Relaxed structures from a DFT study of NiCp(NO) adsorbed on Ni/Si-terminated NiSi(111) precovered with 2.6 N(CH3)2 per nm²

They can include metastable forms and reference structures, such as a clean host or a free molecule. Learned potentials proposed many of the starting structures, and made any amorphous part.

A slab (C11H23N4Ni43OSi48), relaxed in rev-vdW-DF2 with the first 51 atoms held:
130
Lattice="12.2077 0 0 -3.6401 9.4845 0 0 0 27.5" pbc="T T F"
Si 10.925 0.632 6
Si 5.643 3.794 6
Si 0.36 6.955 6
Ni 10.224 2.833 6.214
Ni 4.942 5.995 6.214
Ni -0.341 9.156 6.214
Si 5.426 0.475 6.349
Si 0.144 3.637 6.349
Si 7.069 6.798 6.349
Si 1.746 1.488 6.425
Si 8.671 4.65 6.425
Si 3.389 7.811 6.425
Ni 3.874 2.291 6.56
Ni -1.409 5.453 6.56
Ni 5.516 8.614 6.56
Si 8.455 1.331 6.774
Si 3.172 4.492 6.774
Si -2.11 7.654 6.774
Ni 6.365 2.25 7.511
Ni 1.083 5.412 7.511
Ni 8.008 8.573 7.511
Ni -0.119 1.743 7.78
Ni 6.806 4.905 7.78
Ni 1.523 8.066 7.78
Si 9.998 2.662 8.517
Si 4.716 5.824 8.517
Si -0.567 8.985 8.517
Ni 2.372 1.702 8.731
Ni 9.297 4.863 8.731
Ni 4.015 8.025 8.731
Si 6.102 0.357 8.942
Si 4.499 2.505 8.866
Si 0.82 3.518 8.942
Si -0.783 5.667 8.866
Si 7.745 6.68 8.942
Si 6.142 8.828 8.866
Ni 8.229 1.16 9.077
Ni 2.947 4.321 9.077
Ni -2.336 7.483 9.077
Si 0.603 0.2 9.291
Si 7.528 3.361 9.291
Si 2.246 6.522 9.291
Ni 10.721 1.119 10.028
Ni 5.438 4.28 10.028
Ni 0.156 7.441 10.028
Ni 4.236 0.612 10.296
Ni -1.046 3.773 10.296
Ni 5.879 6.934 10.296
Si 2.147 1.531 11.033
Si 9.072 4.692 11.033
Si 3.789 7.854 11.033
Ni 6.719 0.561 11.255
Ni 1.417 3.749 11.3
Ni 8.343 6.905 11.253
Si 5.193 2.382 11.416
Si 3.578 4.536 11.433
Si -0.122 5.562 11.434
Si -1.718 7.671 11.393
Si 8.878 1.339 11.464
Ni 2.043 6.317 11.538
Si 6.818 8.716 11.48
Ni 0.405 0.024 11.597
Ni 7.339 3.14 11.557
Si -0.311 2.213 11.767
Si 6.617 5.371 11.767
Si 1.328 8.529 11.768
Ni -0.781 9.444 12.505
Ni 3.344 2.57 12.733
Ni 9.732 3.115 12.713
Ni 4.464 6.299 12.739
Ni -2.004 5.782 12.794
Ni 4.947 8.948 12.888
Si 6.533 0.21 13.618
Ni 5.787 2.426 13.649
Ni 0.462 5.738 13.627
Si 8.185 6.559 13.61
Si 1.017 3.488 13.651
Ni 7.506 8.797 13.679
Si 2.521 6.687 13.82
Ni -0.555 1.823 13.91
Si 7.824 3.345 13.872
Si 4.374 4.237 13.93
Ni 6.423 5.069 13.952
Si -1.151 7.572 13.976
Ni 1.02 8.273 13.958
Si 1.076 0.174 14.12
Si 4.092 0.967 14.25
Si 9.567 0.952 14.325
Si -1.23 4.223 14.33
Si 5.846 7.346 14.328
N 2.4 2.943 14.634
O 3.201 4.084 15.165
Ni 2.432 1.401 15.758
H 7.258 0.009 15.993
N 9.13 0.988 16.022
N -1.421 4.521 16.037
H 8.701 4.863 16.037
H 3.716 6.296 16.069
N 5.663 7.128 16.054
H 0.638 4.234 16.448
H 7.576 7.931 16.41
H 11.03 1.744 16.5
C 7.843 0.699 16.621
C 9.602 5.135 16.606
H 9.684 6.244 16.611
H 7.238 1.616 16.779
C 4.532 6.549 16.758
C -0.253 4.702 16.888
H -0.064 8.622 16.918
C 10.06 1.557 16.984
H -0.028 5.778 17.042
C 6.748 7.465 16.963
C 3.069 0.06 17.192
H -2.738 8.947 17.203
C 1.654 0.234 17.343
H 4.827 5.624 17.29
H 9.694 2.514 17.398
C 3.698 1.313 17.504
H 4.766 1.517 17.475
H 7.121 6.559 17.48
H 4.134 7.26 17.507
H 7.989 0.214 17.603
C 1.418 1.582 17.744
H 9.463 4.806 17.653
H 6.401 8.174 17.737
H 10.215 0.859 17.829
C 2.675 2.241 17.83
H 0.45 2.029 17.94
H -0.436 4.251 17.883
H 2.825 3.298 18.038

A slab (C11H23N4Ni43OSi48), relaxed in rev-vdW-DF2 with the first 51 atoms held:
130
Lattice="12.2077 0 0 -3.6401 9.4845 0 0 0 27.5" pbc="T T F"
Si 10.925 0.632 6
Si 5.643 3.794 6
Si 0.36 6.955 6
Ni 10.224 2.833 6.214
Ni 4.942 5.995 6.214
Ni -0.341 9.156 6.214
Si 5.426 0.475 6.349
Si 0.144 3.637 6.349
Si 7.069 6.798 6.349
Si 1.746 1.488 6.425
Si 8.671 4.65 6.425
Si 3.389 7.811 6.425
Ni 3.874 2.291 6.56
Ni -1.409 5.453 6.56
Ni 5.516 8.614 6.56
Si 8.455 1.331 6.774
Si 3.172 4.492 6.774
Si -2.11 7.654 6.774
Ni 6.365 2.25 7.511
Ni 1.083 5.412 7.511
Ni 8.008 8.573 7.511
Ni -0.119 1.743 7.78
Ni 6.806 4.905 7.78
Ni 1.523 8.066 7.78
Si 9.998 2.662 8.517
Si 4.716 5.824 8.517
Si -0.567 8.985 8.517
Ni 2.372 1.702 8.731
Ni 9.297 4.863 8.731
Ni 4.015 8.025 8.731
Si 6.102 0.357 8.942
Si 4.499 2.505 8.866
Si 0.82 3.518 8.942
Si -0.783 5.667 8.866
Si 7.745 6.68 8.942
Si 6.142 8.828 8.866
Ni 8.229 1.16 9.077
Ni 2.947 4.321 9.077
Ni -2.336 7.483 9.077
Si 0.603 0.2 9.291
Si 7.528 3.361 9.291
Si 2.246 6.522 9.291
Ni 10.721 1.119 10.028
Ni 5.438 4.28 10.028
Ni 0.156 7.441 10.028
Ni 4.236 0.612 10.296
Ni -1.046 3.773 10.296
Ni 5.879 6.934 10.296
Si 2.147 1.531 11.033
Si 9.072 4.692 11.033
Si 3.789 7.854 11.033
Ni 6.722 0.565 11.245
Ni 1.415 3.696 11.27
Ni 8.348 6.876 11.256
Si 3.543 4.51 11.399
Si -1.709 7.671 11.427
Si 8.886 1.36 11.475
Si 5.174 2.379 11.46
Ni 7.338 3.138 11.547
Si -0.11 5.545 11.477
Si 6.777 8.703 11.476
Ni 2.03 6.336 11.583
Ni -3.269 9.478 11.58
Si -0.396 2.214 11.781
Si 6.601 5.362 11.802
Si 1.316 8.552 11.76
Ni 4.496 6.295 12.45
Ni -0.8 9.473 12.571
Ni 3.286 2.624 12.843
Ni 9.749 3.113 12.819
Ni -2.014 5.8 12.842
Ni 4.875 8.966 12.884
Si 6.506 0.376 13.619
Si 1.229 2.857 13.628
Ni 0.442 6.021 13.626
Si 8.137 6.535 13.634
Ni 5.693 2.567 13.694
Ni 7.324 8.691 13.689
Ni 11.591 1.599 13.878
Si 7.767 3.369 13.868
Ni 1.119 8.354 13.95
Si 4.206 4.41 13.972
Ni 6.341 5.083 14.018
Si 2.614 6.648 13.952
Si -2.777 9.4 13.975
Si -1.078 7.626 14.062
Si 5.678 7.257 14.239
Si 4.082 1.042 14.343
Si 9.46 0.969 14.348
Si -1.186 4.251 14.413
O 0.544 4.174 14.472
N 3.268 5.442 15.028
H 8.654 4.755 15.93
N 3.683 1.116 16.038
H 2.862 3.071 16.032
Ni 4.862 6.069 15.959
H 7.105 0.308 16.101
N 9.099 1.01 16.067
N -1.463 4.525 16.102
H 11.105 1.501 16.5
H 0.969 8.748 16.453
C 9.484 5.023 16.601
C 7.781 0.963 16.675
H 7.304 1.963 16.741
C 2.958 2.193 16.686
H 0.566 4.36 16.686
H 9.502 6.131 16.701
C 3.981 0.022 16.949
C 10.125 1.46 17.001
H 1.939 1.87 16.984
C -0.394 4.711 17.077
H 7.394 6.163 17.175
H 5.839 8.354 17.224
H -0.286 5.784 17.338
H -0.582 8.999 17.294
H 9.905 2.463 17.404
C 6.335 6.166 17.402
C 5.506 7.345 17.444
H 3.49 2.512 17.603
H 9.265 4.601 17.601
H 7.856 0.553 17.698
H 4.516 0.401 17.842
H 5.866 4.007 17.806
C 5.533 5.041 17.762
C 4.191 6.935 17.798
H 10.2 0.761 17.857
H 3.316 7.574 17.883
H -0.633 4.162 18.006
C 4.214 5.515 17.979
H 3.342 4.899 18.189

A slab (C11H23N4Ni43OSi48), relaxed in rev-vdW-DF2 with the first 51 atoms held:
130
Lattice="12.2077 0 0 -3.6401 9.4845 0 0 0 27.5" pbc="T T F"
Si 10.925 0.632 6
Si 5.643 3.794 6
Si 0.36 6.955 6
Ni 10.224 2.833 6.214
Ni 4.942 5.995 6.214
Ni -0.341 9.156 6.214
Si 5.426 0.475 6.349
Si 0.144 3.637 6.349
Si 7.069 6.798 6.349
Si 1.746 1.488 6.425
Si 8.671 4.65 6.425
Si 3.389 7.811 6.425
Ni 3.874 2.291 6.56
Ni -1.409 5.453 6.56
Ni 5.516 8.614 6.56
Si 8.455 1.331 6.774
Si 3.172 4.492 6.774
Si -2.11 7.654 6.774
Ni 6.365 2.25 7.511
Ni 1.083 5.412 7.511
Ni 8.008 8.573 7.511
Ni -0.119 1.743 7.78
Ni 6.806 4.905 7.78
Ni 1.523 8.066 7.78
Si 9.998 2.662 8.517
Si 4.716 5.824 8.517
Si -0.567 8.985 8.517
Ni 2.372 1.702 8.731
Ni 9.297 4.863 8.731
Ni 4.015 8.025 8.731
Si 6.102 0.357 8.942
Si 4.499 2.505 8.866
Si 0.82 3.518 8.942
Si -0.783 5.667 8.866
Si 7.745 6.68 8.942
Si 6.142 8.828 8.866
Ni 8.229 1.16 9.077
Ni 2.947 4.321 9.077
Ni -2.336 7.483 9.077
Si 0.603 0.2 9.291
Si 7.528 3.361 9.291
Si 2.246 6.522 9.291
Ni 10.721 1.119 10.028
Ni 5.438 4.28 10.028
Ni 0.156 7.441 10.028
Ni 4.236 0.612 10.296
Ni -1.046 3.773 10.296
Ni 5.879 6.934 10.296
Si 2.147 1.531 11.033
Si 9.072 4.692 11.033
Si 3.789 7.854 11.033
Ni 8.363 6.91 11.201
Ni 6.715 0.586 11.318
Si 5.21 2.394 11.349
Ni 1.431 3.738 11.31
Si 8.875 1.368 11.449
Si 3.58 4.539 11.43
Si -1.714 7.642 11.398
Si -0.12 5.554 11.451
Ni 2.042 6.312 11.544
Si 6.84 8.711 11.484
Ni 0.409 0.018 11.597
Ni 7.347 3.204 11.639
Si -0.326 2.207 11.736
Si 6.63 5.403 11.771
Si 1.338 8.526 11.764
Ni -0.786 9.416 12.495
Ni 3.371 2.535 12.705
Ni 9.739 3.158 12.713
Ni -1.999 5.742 12.849
Ni 4.488 6.269 12.76
Ni 4.96 8.879 12.83
Ni 5.807 2.293 13.53
Si 8.202 6.674 13.538
Si 6.546 0.084 13.674
Si 1.141 3.436 13.675
Ni 0.483 5.655 13.652
Ni 7.465 8.857 13.722
Ni -0.501 1.823 13.873
Si 4.473 4.178 13.874
Si 2.537 6.587 13.852
Ni 1.022 8.186 13.938
Si 9.52 1.149 13.986
Ni 6.524 5.008 13.959
Si -1.15 7.536 13.965
Si 1.095 0.176 14.123
Si 4.113 0.899 14.214
Si 7.87 3.039 14.155
Si -1.121 4.11 14.351
Si 5.863 7.306 14.363
N 2.503 2.895 14.688
O 3.367 4.008 15.17
N 7.402 4.134 15.622
Ni 2.54 1.335 15.784
H 8.968 5.571 15.761
H 5.882 2.709 16.07
N -1.197 4.067 16.097
N 5.56 7.425 16.08
H 4.03 5.965 16.204
H -0.105 5.862 16.262
H 9.754 2.382 16.35
C 8.188 5.119 16.385
H 7.08 8.854 16.364
C 6.511 3.447 16.584
H 7.504 5.91 16.735
C 4.443 6.808 16.773
C 10.548 2.932 16.879
C -0.488 5.051 16.899
H -0.888 8.259 16.881
C 6.19 8.463 16.88
H 3.624 7.536 16.952
H -0.847 2.213 17.093
H 5.856 4.187 17.074
H 5.501 9.316 17.06
C -0.962 9.302 17.179
H 4.833 0.465 17.272
H 8.659 4.65 17.264
H 0.466 0.119 17.436
C 3.781 0.714 17.395
H 7.112 2.934 17.36
H 0.381 4.606 17.422
C 1.472 0.528 17.487
H -1.159 5.488 17.666
C 3.249 1.965 17.808
H 10.139 3.277 17.846
H 4.769 6.425 17.76
C 1.831 1.85 17.861
H 6.492 8.059 17.866
H 3.818 2.873 17.989
H 1.143 2.648 18.123

A slab (C11H23N4Ni43OSi48), relaxed in rev-vdW-DF2 with the first 51 atoms held:
130
Lattice="12.2077 0 0 -3.6401 9.4845 0 0 0 27.5" pbc="T T F"
Si 10.925 0.632 6
Si 5.643 3.794 6
Si 0.36 6.955 6
Ni 10.224 2.833 6.214
Ni 4.942 5.995 6.214
Ni -0.341 9.156 6.214
Si 5.426 0.475 6.349
Si 0.144 3.637 6.349
Si 7.069 6.798 6.349
Si 1.746 1.488 6.425
Si 8.671 4.65 6.425
Si 3.389 7.811 6.425
Ni 3.874 2.291 6.56
Ni -1.409 5.453 6.56
Ni 5.516 8.614 6.56
Si 8.455 1.331 6.774
Si 3.172 4.492 6.774
Si -2.11 7.654 6.774
Ni 6.365 2.25 7.511
Ni 1.083 5.412 7.511
Ni 8.008 8.573 7.511
Ni -0.119 1.743 7.78
Ni 6.806 4.905 7.78
Ni 1.523 8.066 7.78
Si 9.998 2.662 8.517
Si 4.716 5.824 8.517
Si -0.567 8.985 8.517
Ni 2.372 1.702 8.731
Ni 9.297 4.863 8.731
Ni 4.015 8.025 8.731
Si 6.102 0.357 8.942
Si 4.499 2.505 8.866
Si 0.82 3.518 8.942
Si -0.783 5.667 8.866
Si 7.745 6.68 8.942
Si 6.142 8.828 8.866
Ni 8.229 1.16 9.077
Ni 2.947 4.321 9.077
Ni -2.336 7.483 9.077
Si 0.603 0.2 9.291
Si 7.528 3.361 9.291
Si 2.246 6.522 9.291
Ni 10.721 1.119 10.028
Ni 5.438 4.28 10.028
Ni 0.156 7.441 10.028
Ni 4.236 0.612 10.296
Ni -1.046 3.773 10.296
Ni 5.879 6.934 10.296
Si 2.147 1.531 11.033
Si 9.072 4.692 11.033
Si 3.789 7.854 11.033
Ni 8.359 6.894 11.234
Ni 6.72 0.562 11.281
Ni 1.387 3.728 11.336
Si 8.88 1.364 11.444
Si 5.17 2.375 11.428
Si 3.541 4.488 11.38
Si -0.146 5.551 11.426
Si -1.701 7.689 11.43
Ni 7.325 3.143 11.533
Si 6.789 8.708 11.475
Ni 0.377 0.003 11.585
Ni 2.021 6.319 11.551
Si -0.353 2.2 11.783
Si 6.635 5.38 11.787
Si 1.306 8.54 11.775
Ni 4.502 6.292 12.481
Ni -0.809 9.467 12.633
Ni 9.781 3.114 12.735
Ni 3.266 2.586 12.809
Ni -2.029 5.8 12.825
Ni 4.932 9.004 12.898
Ni 5.781 2.499 13.629
Ni 0.434 5.786 13.564
Si 8.153 6.636 13.611
Si 6.513 0.255 13.659
Ni 7.333 8.811 13.713
Si 7.841 3.389 13.822
Si 4.353 4.305 13.804
Si 2.592 6.554 13.856
Si 0.892 0.01 13.953
Ni -0.403 1.902 13.985
Si 1.359 3.549 13.967
Ni 6.411 5.106 14.011
Si -1.083 7.547 14.028
Ni 1.102 8.229 13.955
Si 4.159 1.017 14.316
Si 9.568 1.179 14.26
Si -1.074 4.199 14.312
Si 5.65 7.271 14.28
N 3.206 5.164 14.89
O 2.185 4.245 15.419
H 9.002 5.494 15.886
Ni 4.794 5.869 15.921
N 9.382 1.203 16.013
H 1.926 1.614 16.047
N -1.416 4.386 16.028
N 3.941 0.999 16.053
H 7.607 2.335 16.177
H 7.385 9.385 16.287
H 5.935 0.414 16.432
C 9.882 5.396 16.537
H -1.843 6.397 16.616
C 2.661 1.153 16.718
H 0.2 3.18 16.659
C 8.438 1.971 16.799
C 10.358 0.546 16.876
C 4.975 0.516 16.956
C -0.438 3.99 17.035
H 2.258 0.176 17.058
H 6.927 4.403 17.172
H 6.946 7.111 17.201
H 8.923 2.842 17.282
H 0.221 4.833 17.325
H 10.984 1.282 17.417
C 6.074 5.04 17.388
C 6.077 6.482 17.374
H 1.071 9.01 17.379
H 9.536 5.114 17.549
H 8.009 1.341 17.603
H 2.765 1.802 17.608
H 6.202 9.414 17.635
H 4.402 3.589 17.694
C 4.758 4.616 17.684
C 4.754 6.934 17.735
H 5.11 1.221 17.799
H 4.433 7.968 17.83
H -0.959 3.632 17.942
C 3.945 5.785 17.895
H 2.875 5.778 18.089

A slab (C11H23N4Ni43OSi48), relaxed in rev-vdW-DF2 with the first 51 atoms held:
130
Lattice="12.2077 0 0 -3.6401 9.4845 0 0 0 27.5" pbc="T T F"
Si 10.925 0.632 6
Si 5.643 3.794 6
Si 0.36 6.955 6
Ni 10.224 2.833 6.214
Ni 4.942 5.995 6.214
Ni -0.341 9.156 6.214
Si 5.426 0.475 6.349
Si 0.144 3.637 6.349
Si 7.069 6.798 6.349
Si 1.746 1.488 6.425
Si 8.671 4.65 6.425
Si 3.389 7.811 6.425
Ni 3.874 2.291 6.56
Ni -1.409 5.453 6.56
Ni 5.516 8.614 6.56
Si 8.455 1.331 6.774
Si 3.172 4.492 6.774
Si -2.11 7.654 6.774
Ni 6.365 2.25 7.511
Ni 1.083 5.412 7.511
Ni 8.008 8.573 7.511
Ni -0.119 1.743 7.78
Ni 6.806 4.905 7.78
Ni 1.523 8.066 7.78
Si 9.998 2.662 8.517
Si 4.716 5.824 8.517
Si -0.567 8.985 8.517
Ni 2.372 1.702 8.731
Ni 9.297 4.863 8.731
Ni 4.015 8.025 8.731
Si 6.102 0.357 8.942
Si 4.499 2.505 8.866
Si 0.82 3.518 8.942
Si -0.783 5.667 8.866
Si 7.745 6.68 8.942
Si 6.142 8.828 8.866
Ni 8.229 1.16 9.077
Ni 2.947 4.321 9.077
Ni -2.336 7.483 9.077
Si 0.603 0.2 9.291
Si 7.528 3.361 9.291
Si 2.246 6.522 9.291
Ni 10.721 1.119 10.028
Ni 5.438 4.28 10.028
Ni 0.156 7.441 10.028
Ni 4.236 0.612 10.296
Ni -1.046 3.773 10.296
Ni 5.879 6.934 10.296
Si 2.147 1.531 11.033
Si 9.072 4.692 11.033
Si 3.789 7.854 11.033
Ni 6.722 0.565 11.245
Ni 1.414 3.696 11.271
Ni 8.348 6.876 11.255
Si 3.542 4.509 11.399
Si -1.709 7.671 11.427
Si 8.886 1.361 11.475
Si 5.173 2.379 11.46
Ni 7.338 3.138 11.546
Si -0.11 5.545 11.478
Si 6.777 8.703 11.477
Ni 2.029 6.336 11.583
Ni -3.27 9.479 11.58
Si -0.397 2.215 11.782
Si 6.601 5.362 11.802
Si 1.316 8.552 11.76
Ni 4.495 6.295 12.45
Ni -0.8 9.473 12.571
Ni 3.285 2.625 12.844
Ni 9.749 3.113 12.82
Ni -2.015 5.8 12.842
Ni 4.875 8.967 12.884
Si 6.506 0.376 13.619
Si 1.228 2.858 13.63
Ni 0.442 6.02 13.626
Si 8.136 6.537 13.633
Ni 5.693 2.567 13.694
Ni 7.323 8.692 13.69
Ni 11.591 1.599 13.879
Si 7.766 3.37 13.868
Ni 1.119 8.353 13.949
Si 4.205 4.41 13.973
Ni 6.339 5.083 14.017
Si 2.614 6.647 13.953
Si -2.777 9.4 13.975
Si -1.079 7.625 14.062
Si 5.678 7.257 14.238
Si 4.082 1.041 14.343
Si 9.459 0.972 14.348
Si -1.188 4.253 14.415
O 0.542 4.175 14.475
N 3.268 5.442 15.031
H 8.653 4.779 15.93
N 3.684 1.112 16.038
H 2.865 3.068 16.035
Ni 4.863 6.071 15.959
H 7.097 0.331 16.103
N 9.096 1.016 16.067
N -1.466 4.528 16.104
H 0.967 8.742 16.45
H 11.106 1.496 16.499
C 9.483 5.032 16.605
C 7.778 0.982 16.675
H 7.31 1.986 16.737
C 2.965 2.191 16.69
H 0.561 4.343 16.693
H 9.512 6.139 16.715
C 3.983 0.018 16.948
C 10.126 1.462 17.001
H 1.948 1.87 16.996
C -0.396 4.707 17.08
H 7.396 6.25 17.151
H 5.771 8.389 17.214
H -0.276 5.78 17.335
H -0.581 8.996 17.296
H 9.911 2.467 17.402
C 6.339 6.218 17.388
C 5.473 7.37 17.44
H 3.505 2.51 17.602
H 9.258 4.603 17.601
H 7.849 0.575 17.7
H 4.522 0.395 17.839
H 5.941 4.043 17.801
C 5.577 5.067 17.758
C 4.176 6.917 17.804
H 10.198 0.763 17.857
H 3.28 7.527 17.893
H -0.643 4.165 18.012
C 4.246 5.498 17.986
H 3.397 4.855 18.208

A slab (C11H23N4Ni43OSi48), relaxed in rev-vdW-DF2 with the first 51 atoms held:
130
Lattice="12.2077 0 0 -3.6401 9.4845 0 0 0 27.5" pbc="T T F"
Si 10.925 0.632 6
Si 5.643 3.794 6
Si 0.36 6.955 6
Ni 10.224 2.833 6.214
Ni 4.942 5.995 6.214
Ni -0.341 9.156 6.214
Si 5.426 0.475 6.349
Si 0.144 3.637 6.349
Si 7.069 6.798 6.349
Si 1.746 1.488 6.425
Si 8.671 4.65 6.425
Si 3.389 7.811 6.425
Ni 3.874 2.291 6.56
Ni -1.409 5.453 6.56
Ni 5.516 8.614 6.56
Si 8.455 1.331 6.774
Si 3.172 4.492 6.774
Si -2.11 7.654 6.774
Ni 6.365 2.25 7.511
Ni 1.083 5.412 7.511
Ni 8.008 8.573 7.511
Ni -0.119 1.743 7.78
Ni 6.806 4.905 7.78
Ni 1.523 8.066 7.78
Si 9.998 2.662 8.517
Si 4.716 5.824 8.517
Si -0.567 8.985 8.517
Ni 2.372 1.702 8.731
Ni 9.297 4.863 8.731
Ni 4.015 8.025 8.731
Si 6.102 0.357 8.942
Si 4.499 2.505 8.866
Si 0.82 3.518 8.942
Si -0.783 5.667 8.866
Si 7.745 6.68 8.942
Si 6.142 8.828 8.866
Ni 8.229 1.16 9.077
Ni 2.947 4.321 9.077
Ni -2.336 7.483 9.077
Si 0.603 0.2 9.291
Si 7.528 3.361 9.291
Si 2.246 6.522 9.291
Ni 10.721 1.119 10.028
Ni 5.438 4.28 10.028
Ni 0.156 7.441 10.028
Ni 4.236 0.612 10.296
Ni -1.046 3.773 10.296
Ni 5.879 6.934 10.296
Si 2.147 1.531 11.033
Si 9.072 4.692 11.033
Si 3.789 7.854 11.033
Ni 6.71 0.565 11.255
Ni 1.424 3.726 11.253
Ni 8.348 6.889 11.256
Si 8.861 1.35 11.433
Si 3.575 4.512 11.424
Si -1.708 7.671 11.428
Si 5.164 2.382 11.476
Si -0.123 5.542 11.474
Si 6.803 8.706 11.48
Ni 0.382 0.005 11.578
Ni 7.31 3.166 11.577
Ni 2.025 6.327 11.572
Si -0.32 2.216 11.763
Si 6.609 5.378 11.763
Si 1.328 8.539 11.76
Ni 9.769 3.143 12.594
Ni 4.49 6.304 12.586
Ni -0.792 9.461 12.581
Ni 3.271 2.615 12.848
Ni -2.014 5.778 12.854
Ni 4.913 8.941 12.86
Si 6.502 0.275 13.633
Si 1.222 3.433 13.629
Si 8.144 6.601 13.633
Ni 5.723 2.51 13.69
Ni 0.447 5.674 13.681
Ni 7.369 8.834 13.697
Si 0.934 0.049 13.939
Ni -0.506 1.852 13.933
Si 7.851 3.197 13.947
Ni 6.425 5.015 13.93
Si 2.569 6.37 13.929
Ni 1.131 8.179 13.929
Si 9.504 1.222 14.016
Si 4.23 4.379 13.985
Si -1.063 7.542 14.003
Si 4.11 0.96 14.316
Si -1.159 4.125 14.311
Si 5.758 7.286 14.322
H 2.745 2.889 15.937
H 9.348 5.79 15.94
N 3.708 1.012 16.007
N -1.492 4.186 16.019
N 5.379 7.298 16.021
H 4.158 9.019 15.99
H 1.036 8.667 16.424
H -0.141 2.622 16.455
H 6.654 5.67 16.456
C 4.384 8.158 16.635
C 3.087 2.146 16.67
C 9.965 5.244 16.667
H 3.436 7.614 16.824
H 10.885 0.381 16.941
C 5.843 6.251 16.923
H -2.773 8.309 16.889
C 4.217 0.032 16.954
C -0.707 3.412 16.97
H 5.028 5.543 17.174
H -1.566 5.971 17.164
H 2.212 1.813 17.257
H 3.796 2.643 17.363
H 9.291 4.825 17.439
H 0.01 4.056 17.52
H 4.978 0.482 17.624
H 4.757 8.535 17.604
H -0.242 9.124 17.587
H 10.842 2.927 17.714
C 8.767 8.431 17.741
C 7.609 9.264 17.771
H 6.22 6.696 17.861
C 8.901 7.812 19.023
C 7.026 9.163 19.072
Ni 0.41 0.419 19.236
H -2.513 7.135 19.327
H 9.784 0.21 19.421
N 1.289 1.666 19.752
C 7.823 8.263 19.846
O 1.919 2.585 20.118
H 7.654 7.989 20.884

A slab (C11H23N4Ni43OSi48), relaxed in rev-vdW-DF2 with the first 51 atoms held:
130
Lattice="12.2077 0 0 -3.6401 9.4845 0 0 0 32.5" pbc="T T F"
Si 10.925 0.632 6
Si 5.643 3.794 6
Si 0.36 6.955 6
Ni 10.224 2.833 6.214
Ni 4.942 5.995 6.214
Ni -0.341 9.156 6.214
Si 5.426 0.475 6.349
Si 0.144 3.637 6.349
Si 7.069 6.798 6.349
Si 1.746 1.488 6.425
Si 8.671 4.65 6.425
Si 3.389 7.811 6.425
Ni 3.874 2.291 6.56
Ni -1.409 5.453 6.56
Ni 5.516 8.614 6.56
Si 8.455 1.331 6.774
Si 3.172 4.492 6.774
Si -2.11 7.654 6.774
Ni 6.365 2.25 7.511
Ni 1.083 5.412 7.511
Ni 8.008 8.573 7.511
Ni -0.119 1.743 7.78
Ni 6.806 4.905 7.78
Ni 1.523 8.066 7.78
Si 9.998 2.662 8.517
Si 4.716 5.824 8.517
Si -0.567 8.985 8.517
Ni 2.372 1.702 8.731
Ni 9.297 4.863 8.731
Ni 4.015 8.025 8.731
Si 6.102 0.357 8.942
Si 4.499 2.505 8.866
Si 0.82 3.518 8.942
Si -0.783 5.667 8.866
Si 7.745 6.68 8.942
Si 6.142 8.828 8.866
Ni 8.229 1.16 9.077
Ni 2.947 4.321 9.077
Ni -2.336 7.483 9.077
Si 0.603 0.2 9.291
Si 7.528 3.361 9.291
Si 2.246 6.522 9.291
Ni 10.721 1.119 10.028
Ni 5.438 4.28 10.028
Ni 0.156 7.441 10.028
Ni 4.236 0.612 10.296
Ni -1.046 3.773 10.296
Ni 5.879 6.934 10.296
Si 2.147 1.531 11.033
Si 9.072 4.692 11.033
Si 3.789 7.854 11.033
Ni 6.707 0.565 11.255
Ni 1.425 3.727 11.255
Ni 8.35 6.888 11.253
Si 8.857 1.348 11.427
Si 3.576 4.511 11.428
Si -1.708 7.673 11.425
Si 5.162 2.382 11.478
Si -0.12 5.543 11.477
Si 6.804 8.704 11.479
Ni 0.383 0.006 11.577
Ni 7.309 3.168 11.578
Ni 2.026 6.328 11.577
Si -0.316 2.217 11.761
Si 6.608 5.378 11.761
Si 1.326 8.539 11.762
Ni 9.772 3.14 12.584
Ni 4.489 6.303 12.587
Ni -0.794 9.464 12.585
Ni -2.013 5.777 12.85
Ni 3.27 2.618 12.854
Ni 4.912 8.938 12.856
Si 6.503 0.275 13.633
Si 1.219 3.437 13.634
Si 8.147 6.599 13.63
Ni 5.726 2.512 13.693
Ni 0.442 5.673 13.691
Ni 7.368 8.835 13.692
Si 0.928 0.045 13.943
Ni -0.509 1.854 13.931
Si 7.856 3.2 13.947
Ni 6.422 5.014 13.93
Si 2.569 6.365 13.944
Ni 1.136 8.179 13.932
Si 9.504 1.22 13.999
Si 4.225 4.383 14
Si -1.059 7.541 13.993
Si 4.114 0.966 14.315
Si -1.175 4.125 14.314
Si 5.76 7.284 14.317
H 9.519 5.952 15.95
N 3.736 1.004 16.012
H 2.672 2.824 15.969
N -1.574 4.162 16.007
N 5.392 7.318 16.018
H 4.233 9.079 15.962
H -0.51 2.382 16.407
H 6.58 5.618 16.414
H 1.203 8.735 16.41
C 2.981 2.046 16.681
C 9.989 5.278 16.679
C 4.639 8.361 16.688
C -0.999 3.21 16.945
C 5.969 6.361 16.949
C 0.548 9.454 16.927
H 2.067 1.633 17.152
H -1.497 5.862 17.282
H 3.791 7.93 17.254
H -0.307 8.884 17.342
H 9.201 4.908 17.361
H 5.279 8.917 17.403
H 3.588 2.525 17.474
H 5.178 5.814 17.497
H 10.421 2.778 17.591
H -0.249 3.697 17.6
H 6.612 6.874 17.693
H 4.751 0.416 17.771
H 0.782 7.319 19.373
H -1.642 8.521 19.508
C -0.15 6.848 19.674
C -1.43 7.481 19.743
C -0.308 5.49 20.089
H 0.484 4.75 20.164
C -2.377 6.515 20.202
C -1.683 5.285 20.416
H 8.773 6.691 20.377
H 10.086 4.36 20.782
Ni -0.874 6.787 21.649
N -0.58 7.221 23.171
O -0.373 7.528 24.281
